DFT results

Q: What does DFT-PBEsol give for Al3CuNi2 in No. 99 (uniaxial strain ε = +0.8% along [001])?
A: The volume is 12.4 Å³ per atom.

Q: What does DFT-PBEsol give for TlBaSiH in No. 156?
A: The volume is 23.2 Å³ per atom.